Calculated properties

## monoclinic Ta2WCN2 in Cm
r²SCAN results
remark: doubtful
ρ(300 K): 22.4 μΩ cm

## T′-La2CuO4 in I4/mmm, +2% biaxial (001) strain at constant perpendicular cell length
r²SCAN results
ρ(300 K): 56.2 μΩ cm

## trigonal Mo2C in P-3m1
r²SCAN results
ρ(300 K): 12.4 μΩ cm
observed: Mo2C (hexagonal, P63/mmc): resistivity = 100 μΩ cm

## cubic ZrN, (110) plane strained biaxially by -0.8%
r²SCAN results
ρ(300 K): 13.8 μΩ cm
observed: unstrained ZrN (cubic, Fm-3m): resistivity = 20 μΩ cm (293 K)